Simulation summary

Within DFT (r2SCAN), an O atom (bonded to 3 In and 1 Zn; to 3 In without the defect; 3.38 Å from the defect) at interstitial H (charge -1; as a hydroxyl; nearest metals In at 2.6 Å, Ga at 2.7 Å, In at 2.8 Å, In at 2.9 Å and In at 2.9 Å) in amorphous oxide with a metal composition of In:Ga:Zn = 2:2:1 (remark: not checked against measurements; a learned potential made the glass; the structure isn't a minimum in HSE06; metals trap two of the electrons, and in HSE06 such forms are almost never as stable as charge +1; includes a lasting rearrangement of the glass; without the cell's charged background, about 0.2 eV higher per unit of positive charge; with the core hole its sign may differ) is found to have an initial-state contribution to the O 1s binding energy shift from the average over O atoms in the defect-free film of 0.33 eV and a ΔE_B(O 1s, initial state) with respect to the same site in the defect-free cell of 0.07 eV.
An O atom (bonded to 2 In and 2 Zn; to 1 In, 1 Ga and 1 Zn without the defect; 2.91 Å from the defect) at interstitial H (charge -1; as a hydroxyl; nearest metals Zn at 2.3 Å, Zn at 2.4 Å, Ga at 2.5 Å, Ga at 2.6 Å and In at 2.6 Å) in amorphous In-Ga-Zn oxide (In:Ga:Zn = 3:1:1) was studied in DFT (r2SCAN) (remark: not checked against measurements; a learned potential made the glass; it may ionize in a larger cell; metals trap two of the electrons, and in HSE06 such forms are almost never as stable as charge +1; without the cell's charged background, about 0.2 eV higher per unit of positive charge; with the core hole its sign may differ), where its initial-state contribution to the O 1s binding energy shift from the average over O atoms in the defect-free film equals -0.40 eV and its ΔE_B(O 1s, initial state) with respect to the same site in the defect-free cell equals -0.78 eV.
Within DFT (r2SCAN), an O atom (of a hydroxyl; neighbours Zn at 2.12 Å (which has 4 O), In at 2.17 Å (5 O), In at 2.21 Å (6 O); H at 0.986 Å; 0.99 Å from the defect) at interstitial H (charge +1; as a hydroxyl; nearest metals In at 2.5 Å, Zn at 2.6 Å, In at 2.6 Å, Zn at 2.7 Å and Ga at 2.9 Å) in low-density a-InGaZnO4 model with ρ = 5.53 g·cm⁻³ (remark: not checked against measurements; a learned potential made the glass; includes a lasting rearrangement of the glass; without the cell's charged background, about 0.2 eV higher per unit of positive charge; with the core hole its sign may differ) is found to have an initial-state contribution to the O 1s binding energy shift from the average over O atoms in the defect-free film of 0.92 eV and a ΔE_B(O 1s, initial state) with respect to the same site in the defect-free cell of 0.73 eV.
An O atom (bonded to 3 Ga; 3.10 Å from the defect) at an O vacancy (charge +2; the missing O was bonded to 3 Ga; nearest metals Ga at 2.1 Å, Ga at 2.1 Å, Ga at 2.3 Å, Ga at 2.7 Å and Ga at 3.1 Å) in amorphous Ga2O3 was studied in DFT (r2SCAN) (remark: not checked against measurements; a learned potential made the glass; without the cell's charged background, about 0.2 eV higher per unit of positive charge; with the core hole its sign may differ), where its initial-state contribution to the O 1s binding energy shift from the average over O atoms in the defect-free film equals 0.03 eV and its ΔE_B(O 1s, initial state) with respect to the same site in the defect-free cell equals 0.10 eV.
An O atom (of a hydroxyl; neighbours Ga at 1.98 Å (which has 4 O), Zn at 2.04 Å (4 O), Zn at 2.05 Å (4 O); H at 0.974 Å; 0.97 Å from the defect) at an O vacancy holding two H (charge +2; as one H on metal and a hydroxyl; the missing O was bonded to 3 Ga; nearest metals Ga at 1.6 Å, Ga at 2.0 Å, Ga at 2.3 Å, Zn at 3.1 Å and Ga at 3.2 Å) in amorphous Ga-Zn mixed oxide with a molar Ga-to-Zn ratio of 2:1 was studied in DFT (r2SCAN) (remark: not checked against measurements; a learned potential made the glass; without the cell's charged background, about 0.2 eV higher per unit of positive charge; with the core hole its sign may differ), where its initial-state contribution to the O 1s binding energy shift from the average over O atoms in the defect-free film equals 1.43 eV and its ΔE_B(O 1s, initial state) with respect to the same site in the defect-free cell equals 2.04 eV.
Within DFT (r2SCAN), an O atom (bonded to 3 In; 3.37 Å from the defect) at an O vacancy (charge 0; the missing O was bonded to 4 In; nearest metals In at 1.7 Å, In at 2.3 Å, In at 2.6 Å, In at 2.7 Å and Ga at 3.4 Å) in amorphous In-Ga-Zn oxide (In:Ga:Zn = 10:1:1) (remark: not checked against measurements; a learned potential made the glass; it may ionize in a larger cell; with the core hole its sign may differ) is found to have an initial-state contribution to the O 1s binding energy shift from the average over O atoms in the defect-free film of 0.20 eV and a ΔE_B(O 1s, initial state) with respect to the same site in the defect-free cell of 0.07 eV.
Within DFT (r2SCAN), an O atom (bonded to 3 In; 3.85 Å from the defect) at interstitial H (charge +1; as a hydroxyl; nearest metals In at 2.5 Å, In at 2.6 Å, In at 2.7 Å, In at 2.8 Å and In at 3.0 Å) in non-crystalline In2O3 (remark: not checked against measurements; a learned potential made the glass; without the cell's charged background, about 0.2 eV higher per unit of positive charge; with the core hole its sign may differ) is found to have an initial-state contribution to the O 1s binding energy shift from the average over O atoms in the defect-free film of -0.24 eV and a ΔE_B(O 1s, initial state) with respect to the same site in the defect-free cell of 0.01 eV.
An O atom (bonded to 3 In and 1 Ga; 3.19 Å from the defect) at interstitial H (charge -1; as H on metal; nearest metals In at 1.7 Å, In at 2.1 Å, In at 3.1 Å, Ga at 3.2 Å and Ga at 3.4 Å) in amorphous oxide with a metal composition of In:Ga:Zn = 4:1:1 was studied in DFT (r2SCAN) (remark: not checked against measurements; a learned potential made the glass; usually not the lowest form at this charge; without the cell's charged background, about 0.2 eV higher per unit of positive charge; with the core hole its sign may differ), where its initial-state contribution to the O 1s binding energy shift from the average over O atoms in the defect-free film equals 0.14 eV and its ΔE_B(O 1s, initial state) with respect to the same site in the defect-free cell equals 0.09 eV.
Within DFT (r2SCAN), an O atom (bonded to 3 In and 1 Zn; 3.16 Å from the defect) at interstitial H (charge +1; as a hydroxyl; nearest metals Zn at 2.4 Å, In at 2.5 Å, Zn at 2.6 Å, In at 2.7 Å and Zn at 2.7 Å) in amorphous In-Zn mixed oxide with a molar In-to-Zn ratio of 1:1 (remark: not checked against measurements; a learned potential made the glass; includes a lasting rearrangement of the glass; without the cell's charged background, about 0.2 eV higher per unit of positive charge; with the core hole its sign may differ) is found to have an initial-state contribution to the O 1s binding energy shift from the average over O atoms in the defect-free film of 0.57 eV and a ΔE_B(O 1s, initial state) with respect to the same site in the defect-free cell of 0.09 eV.
Within DFT (r2SCAN), an O atom (bonded to 1 In and 2 Ga; 3.45 Å from the defect) at an O vacancy (charge 0; the missing O was bonded to 1 In, 1 Ga and 1 Zn; nearest metals Ga at 1.4 Å, Zn at 1.6 Å, In at 2.4 Å, Ga at 3.1 Å and In at 3.4 Å) in amorphous In-Ga-Zn oxide (In:Ga:Zn = 1:3:2) (remark: not checked against measurements; a learned potential made the glass; with the core hole its sign may differ) is found to have an initial-state contribution to the O 1s binding energy shift from the average over O atoms in the defect-free film of -0.63 eV and a ΔE_B(O 1s, initial state) with respect to the same site in the defect-free cell of -0.02 eV.
An O atom (bonded to 3 In and 1 Zn; 2.79 Å from the defect) at an O vacancy (charge 0; the missing O was bonded to 3 In and 1 Zn; nearest metals Zn at 1.6 Å, In at 2.0 Å, In at 2.2 Å, In at 2.4 Å and In at 3.6 Å) in amorphous oxide with a metal composition of In:Ga:Zn = 5:1:3 was studied in DFT (r2SCAN) (remark: not checked against measurements; a learned potential made the glass; it may ionize in a larger cell; with the core hole its sign may differ), where its initial-state contribution to the O 1s binding energy shift from the average over O atoms in the defect-free film equals -0.22 eV and its ΔE_B(O 1s, initial state) with respect to the same site in the defect-free cell equals 0.29 eV.
An O atom (bonded to 2 Ga and 2 Zn; 2.71 Å from the defect) at an O vacancy holding one H (charge -1; as H on metal; the missing O was bonded to 1 In and 2 Ga; nearest metals Ga at 1.9 Å, In at 2.0 Å, Ga at 2.7 Å, Zn at 3.1 Å and Zn at 3.3 Å) in amorphous In-Ga-Zn oxide (In:Ga:Zn = 2:1:1) was studied in DFT (r2SCAN) (remark: not checked against measurements; a learned potential made the glass; it may ionize in a larger cell; metals trap two of the electrons, and in HSE06 such forms are almost never as stable as charge +1; without the cell's charged background, about 0.2 eV higher per unit of positive charge; with the core hole its sign may differ), where its initial-state contribution to the O 1s binding energy shift from the average over O atoms in the defect-free film equals 0.66 eV and its ΔE_B(O 1s, initial state) with respect to the same site in the defect-free cell equals 0.18 eV.
Within DFT (r2SCAN), an O atom (bonded to 4 Zn; 3.08 Å from the defect) at an O vacancy holding one H (charge +1; as H on metal; the missing O was bonded to 4 Zn; nearest metals Zn at 1.7 Å, Zn at 2.1 Å, Zn at 2.8 Å, Zn at 3.2 Å and Zn at 3.6 Å) in amorphous Ga-Zn mixed oxide with a molar Ga-to-Zn ratio of 1:5 (remark: not checked against measurements; a learned potential made the glass; includes a lasting rearrangement of the glass; without the cell's charged background, about 0.2 eV higher per unit of positive charge; with the core hole its sign may differ) is found to have an initial-state contribution to the O 1s binding energy shift from the average over O atoms in the defect-free film of 0.05 eV and a ΔE_B(O 1s, initial state) with respect to the same site in the defect-free cell of -0.09 eV.
An O atom (bonded to 2 In and 2 Zn; 3.82 Å from the defect) at an O vacancy holding one H (charge +1; as H on metal; the missing O was bonded to 1 In and 2 Zn; nearest metals Zn at 1.9 Å, In at 2.0 Å, Zn at 2.0 Å, In at 3.2 Å and Zn at 3.3 Å) in amorphous In-Zn mixed oxide with a molar In-to-Zn ratio of 1:2 was studied in DFT (r2SCAN) (remark: not checked against measurements; a learned potential made the glass; without the cell's charged background, about 0.2 eV higher per unit of positive charge; with the core hole its sign may differ), where its initial-state contribution to the O 1s binding energy shift from the average over O atoms in the defect-free film equals 0.47 eV and its ΔE_B(O 1s, initial state) with respect to the same site in the defect-free cell equals 0.11 eV.
An O atom (bonded to 3 In and 1 Zn; to 2 In and 2 Zn without the defect; 3.39 Å from the defect) at an O vacancy (charge +2; the missing O was bonded to 1 In, 1 Ga and 2 Zn; nearest metals Zn at 1.8 Å, In at 2.1 Å, Zn at 2.5 Å, Ga at 2.7 Å and Zn at 3.1 Å) in amorphous oxide with a metal composition of In:Ga:Zn = 2:1:3 was studied in DFT (r2SCAN) (remark: not checked against measurements; a learned potential made the glass; includes a lasting rearrangement of the glass; without the cell's charged background, about 0.2 eV higher per unit of positive charge; with the core hole its sign may differ), where its initial-state contribution to the O 1s binding energy shift from the average over O atoms in the defect-free film equals -0.30 eV and its ΔE_B(O 1s, initial state) with respect to the same site in the defect-free cell equals -0.26 eV.
Within DFT (r2SCAN), an O atom (bonded to 1 In and 3 Ga; 3.30 Å from the defect) at an O vacancy (charge 0; the missing O was bonded to 1 In and 2 Ga; nearest metals In at 1.6 Å, Ga at 1.7 Å, Ga at 2.1 Å, Ga at 3.5 Å and Ga at 3.7 Å) in amorphous oxide with a metal composition of In:Ga:Zn = 1:2:1 (remark: not checked against measurements; a learned potential made the glass; with the core hole its sign may differ) is found to have an initial-state contribution to the O 1s binding energy shift from the average over O atoms in the defect-free film of -0.10 eV and a ΔE_B(O 1s, initial state) with respect to the same site in the defect-free cell of -0.05 eV.
An O atom (bonded to 3 In and 1 Zn; 2.58 Å from the defect) at an O vacancy holding one H (charge -1; as H on metal; the missing O was bonded to 3 In; nearest metals In at 1.9 Å, In at 2.2 Å, In at 2.4 Å, In at 2.5 Å and Ga at 3.6 Å) in amorphous oxide with a metal composition of In:Ga:Zn = 5:1:6 was studied in DFT (r2SCAN) (remark: not checked against measurements; a learned potential made the glass; it may ionize in a larger cell; metals trap two of the electrons, and in HSE06 such forms are almost never as stable as charge +1; includes a lasting rearrangement of the glass; without the cell's charged background, about 0.2 eV higher per unit of positive charge; with the core hole its sign may differ), where its initial-state contribution to the O 1s binding energy shift from the average over O atoms in the defect-free film equals 0.43 eV and its ΔE_B(O 1s, initial state) with respect to the same site in the defect-free cell equals 0.06 eV.
An O atom (bonded to 1 In, 1 Ga and 1 Zn; 3.91 Å from the defect) at interstitial H (charge -1; as H on metal; nearest metals In at 1.8 Å, Zn at 1.8 Å, In at 2.8 Å, Zn at 2.8 Å and Zn at 3.0 Å) in amorphous oxide with a metal composition of In:Ga:Zn = 3:1:2 was studied in DFT (r2SCAN) (remark: not checked against measurements; a learned potential made the glass; usually not the lowest form at this charge; includes a lasting rearrangement of the glass; without the cell's charged background, about 0.2 eV higher per unit of positive charge; with the core hole its sign may differ), where its initial-state contribution to the O 1s binding energy shift from the average over O atoms in the defect-free film equals -0.16 eV and its ΔE_B(O 1s, initial state) with respect to the same site in the defect-free cell equals 0.08 eV.
Within DFT (r2SCAN), an O atom (neighbours Ga at 1.86 Å (which has 4 O), Zn at 2.07 Å (4 O), Zn at 2.09 Å (4 O), In at 2.19 Å (5 O); 2.15 Å from the defect) at an O vacancy (charge 0; the missing O was bonded to 1 In, 1 Ga and 1 Zn; nearest metals In at 1.9 Å, Zn at 2.0 Å, Ga at 2.0 Å, Zn at 3.2 Å and Zn at 3.3 Å) in amorphous oxide with a metal composition of In:Ga:Zn = 1:1:4 (remark: not checked against measurements; a learned potential made the glass; it may ionize in a larger cell; with the core hole its sign may differ) is found to have an initial-state contribution to the O 1s binding energy shift from the average over O atoms in the defect-free film of 0.73 eV and a ΔE_B(O 1s, initial state) with respect to the same site in the defect-free cell of 0.70 eV.
An O atom (bonded to 1 In and 3 Zn; 3.67 Å from the defect) at an O vacancy (charge +2; the missing O was bonded to 4 In; nearest metals In at 2.2 Å, In at 2.5 Å, In at 2.6 Å, In at 2.6 Å and Zn at 2.9 Å) in amorphous In-Zn mixed oxide with a molar In-to-Zn ratio of 1:3 was studied in DFT (r2SCAN) (remark: not checked against measurements; a learned potential made the glass; without the cell's charged background, about 0.2 eV higher per unit of positive charge; with the core hole its sign may differ), where its initial-state contribution to the O 1s binding energy shift from the average over O atoms in the defect-free film equals -0.53 eV and its ΔE_B(O 1s, initial state) with respect to the same site in the defect-free cell equals -0.01 eV.
An O atom (bonded to 3 In; to 4 In without the defect; 3.56 Å from the defect) at an O vacancy (charge 0; the missing O was bonded to 4 In; nearest metals In at 2.2 Å, In at 2.2 Å, In at 2.4 Å, In at 2.4 Å and In at 3.1 Å) in amorphous In-Ga-Zn oxide (In:Ga:Zn = 4:2:3) was studied in DFT (r2SCAN) (remark: not checked against measurements; a learned potential made the glass; with the core hole its sign may differ), where its initial-state contribution to the O 1s binding energy shift from the average over O atoms in the defect-free film equals -0.36 eV and its ΔE_B(O 1s, initial state) with respect to the same site in the defect-free cell equals -0.29 eV.